We ran r2SCAN meta-GGA on amorphous silicon aluminum oxynitride (Al/(Si+Al) = 0.41, N/(N+O) = 0.22) (remark: a learned potential made the glass) and found that its static dielectric constant is 6.575.
When amorphous silicon boron oxynitride (B/(Si+B) = 0.09, N/(N+O) = 0.68) is calculated with r2SCAN meta-GGA (remark: a learned potential made the glass), the static dielectric constant is 7.140.
We ran r2SCAN meta-GGA on amorphous Sn$_{0.28}$Zn$_{0.27}$In$_{0.23}$Mg$_{0.22}$O$_{1.4}$ (remark: a learned potential made the glass) and found that its static dielectric constant is 14.517.
We ran r2SCAN meta-GGA on amorphous In$_{0.79}$Zn$_{0.21}$O$_{x}$ (remark: a learned potential made the glass) and found that its static dielectric constant is 14.905.
We ran r2SCAN meta-GGA on amorphous silicon aluminum oxynitride (Al/(Si+Al) = 0.11, N/(N+O) = 0.66) (remark: a learned potential made the glass) and found that its static dielectric constant is 7.242.
When amorphous Ta$_{0.56}$Pb$_{0.44}$O$_{1.84}$ is calculated with r2SCAN meta-GGA (remark: a learned potential made the glass), the static dielectric constant is 23.063.
We ran r2SCAN meta-GGA on amorphous Al$_{0.39}$Sn$_{0.36}$In$_{0.25}$O$_{1.68}$ (remark: a learned potential made the glass) and found that its static dielectric constant is 12.465.
When amorphous B$_{0.38}$Si$_{0.37}$Ca$_{0.25}$O$_{1.56}$ is calculated with r2SCAN meta-GGA (remark: a learned potential made the glass), the static dielectric constant is 5.830.
We ran r2SCAN meta-GGA on amorphous Si$_{0.48}$Al$_{0.32}$Y$_{0.2}$O$_{1.74}$ (remark: a learned potential made the glass) and found that its static dielectric constant is 7.638.
We ran r2SCAN meta-GGA on amorphous Si92Na8 oxide (remark: a learned potential made the glass) and found that its static dielectric constant is 4.302.
We ran r2SCAN meta-GGA on amorphous Si39B26Zn23Na12 oxide (remark: a learned potential made the glass) and found that its static dielectric constant is 5.554.
We ran r2SCAN meta-GGA on glassy (Al₂O₃)₀.₆₁₃(SiO₂)₀.₃₀₆(ZrO₂)₀.₀₈₁ (remark: a learned potential made the glass) and found that its static dielectric constant is 8.377.
When amorphous Zr91Ti9 oxide is calculated with r2SCAN meta-GGA (remark: a learned potential made the glass), the static dielectric constant is 24.072.
We ran r2SCAN meta-GGA on amorphous Si52B48 oxynitride with 6% N (remark: a learned potential made the glass) and found that its static dielectric constant is 3.798.
When amorphous Ge$_{0.38}$As$_{0.15}$Te$_{0.23}$Se$_{0.24}$ is calculated with r2SCAN meta-GGA (remark: a learned potential made the glass), the static dielectric constant is 19.848.
When amorphous Sn$_{0.61}$Zn$_{0.24}$Ga$_{0.15}$O$_{1.69}$ is calculated with r2SCAN meta-GGA (remark: a learned potential made the glass), the static dielectric constant is 14.416.
When amorphous Hf$_{0.67}$Si$_{0.26}$Zr$_{0.07}$O$_{2}$ is calculated with r2SCAN meta-GGA (remark: a learned potential made the glass), the static dielectric constant is 14.175.
When amorphous ZrHfO$_{x}$ (Zr:Hf = 53:47) is calculated with r2SCAN meta-GGA (remark: a learned potential made the glass), the static dielectric constant is 20.987.
When amorphous Ta60Zr32Si8 oxide is calculated with r2SCAN meta-GGA (remark: a learned potential made the glass), the static dielectric constant is 17.533.
When amorphous In$_{0.18}$Ge$_{0.28}$Se$_{0.54}$ is calculated with r2SCAN meta-GGA (remark: a learned potential made the glass), the static dielectric constant is 20.281.
We ran r2SCAN meta-GGA on amorphous Zr$_{0.72}$Al$_{0.28}$O$_{1.86}$ (remark: a learned potential made the glass) and found that its static dielectric constant is 20.238.
When amorphous Ge$_{0.05}$As$_{0.27}$Se$_{0.68}$ is calculated with r2SCAN meta-GGA (remark: a learned potential made the glass), the static dielectric constant is 9.178.
When amorphous Ta$_{0.49}$Zr$_{0.29}$Hf$_{0.22}$O$_{2.25}$ is calculated with r2SCAN meta-GGA (remark: a learned potential made the glass), the static dielectric constant is 19.556.
We ran r2SCAN meta-GGA on amorphous Al$_{0.73}$Si$_{0.22}$Ba$_{0.05}$O$_{1.59}$ (remark: a learned potential made the glass) and found that its static dielectric constant is 7.807.
We ran r2SCAN meta-GGA on amorphous Ga71Al21Zn8 oxide (remark: a learned potential made the glass) and found that its static dielectric constant is 10.978.
When amorphous silicon lanthanum boron oxynitride (La/(Si+La+B) = 0.1, B/(Si+La+B) = 0.09, N/(N+O) = 0.77) is calculated with r2SCAN meta-GGA (remark: a learned potential made the glass), the static dielectric constant is 9.325.
We ran r2SCAN meta-GGA on amorphous Al$_{0.38}$Si$_{0.36}$B$_{0.26}$O$_{1.68}$ (remark: a learned potential made the glass) and found that its static dielectric constant is 4.899.
We ran r2SCAN meta-GGA on amorphous B$_{0.58}$Si$_{0.32}$P$_{0.1}$O$_{1.76}$ (remark: a learned potential made the glass) and found that its static dielectric constant is 3.785.
We ran r2SCAN meta-GGA on amorphous Ta$_{0.68}$Al$_{0.25}$Zr$_{0.07}$O$_{2.21}$ (remark: a learned potential made the glass) and found that its static dielectric constant is 14.668.
When amorphous In45Sn24Ga21Ge10 oxide is calculated with r2SCAN meta-GGA (remark: a learned potential made the glass), the static dielectric constant is 14.181.
We ran r2SCAN meta-GGA on amorphous silicon magnesium oxynitride (Mg/(Si+Mg) = 0.21, N/(N+O) = 0.47) (remark: a learned potential made the glass) and found that its static dielectric constant is 7.379.
When amorphous Al$_{0.75}$Zr$_{0.25}$O$_{1.63}$ is calculated with r2SCAN meta-GGA (remark: a learned potential made the glass), the static dielectric constant is 12.232.